Computed values

Calculations on barium and molybdenum co-doped HfO2, antipolar orthorhombic phase (Pbca), at 6.25% and 6.25% of cation sites, respectively (stress-free, Hf28Ba2Mo2O64 SQS supercell, one configuration) with HSE06 on r2SCAN+rVV10 geometries (remark: not checked against measurements) yield an energy of the highest filled state with respect to the polar Pca2_1 phase's, with the anions as the alignment reference of 0.24 eV and a conduction band edge relative to that of the polar Pca21 phase, with levels aligned at the anions of -0.16 eV.
Calculations on non-polar orthorhombic HfO2 (space group Pbcn) doped with 6.25 cat.% Pr and charge-balanced by oxygen vacancies on 1.56% of oxygen sites (stress-free, Hf30Pr2O63 SQS supercell, one configuration) with HSE06 on r2SCAN+rVV10 geometries (remark: not checked against measurements; 4f levels left out) yield an energy of the highest filled state with respect to the polar Pca2_1 phase's, with the anions as the alignment reference of -0.24 eV and a conduction band edge relative to that of the polar Pca21 phase, with levels aligned at the anions of -0.29 eV.
With HSE06 on r2SCAN+rVV10 geometries, we obtain for scandium and vanadium co-doped tetragonal-phase HfO2 (P42/nmc), at 3.12% and 3.12% of cation sites, respectively (stress-free, Hf30ScVO64 SQS supercell, one configuration) (remark: not checked against measurements) an energy of the highest filled state with respect to the polar Pca2_1 phase's, with the anions as the alignment reference of -0.16 eV and a conduction band edge relative to that of the polar Pca21 phase, with levels aligned at the anions of 0.77 eV.
Calculations on antipolar Pbca-Hf0.75Zr0.25O2 with 6.25% of the host cations replaced by magnesium and 3.12% of the oxygen sites left vacant to compensate (stress-free, Hf23Zr7Mg2O62 SQS supercell, one configuration) with HSE06 on r2SCAN+rVV10 geometries (remark: not checked against measurements) yield an energy of the highest filled state with respect to the polar Pca2_1 phase's, with the anions as the alignment reference of -0.06 eV and a conduction band edge relative to that of the polar Pca21 phase, with levels aligned at the anions of 0.05 eV.